alpha-Al2O3 [R-3c], C on Al's site next to interstitial O, charge 0, spin 1/2, about C1 symmetry, nucleus: Al with 6 O at 1.82 to 2.05 Å, 1.82 Å from the atom with the most spin / PBEsol on HSE06 geometries (remark: this charge is never the stable one) / quadrupole coupling eQVzz/h of ²⁷Al -3.79 MHz / net spin on the atom (in its Voronoi cell) -0.002 electrons
wurtzite AlN, Al self-interstitial, charge 0, spin 1/2, about Cs symmetry, nucleus: Al with 3 N at 1.85 to 2.00 Å and 6 Al at 2.30 to 2.57 Å, part of the defect, 2.3 Å from the atom with the most spin / r2SCAN on HSE06 geometries / quadrupole coupling eQVzz/h of ²⁷Al -22.7 MHz / net spin on the atom (in its Voronoi cell) 0.159 electrons
InGaZnO4 [P2/m], Al on Ga's site next to a vacancy of Ga, Ga and Zn ordered in rows, charge -2, spin 1/2, about Cs symmetry, nucleus: Al with 5 O at 1.81 to 1.91 Å, part of the defect, 1.83 Å from the atom with the most spin / HSE06 (remark: the sign means little, as η is near 1) / quadrupole coupling eQVzz/h of ²⁷Al 6.48 MHz / field-gradient asymmetry η 0.94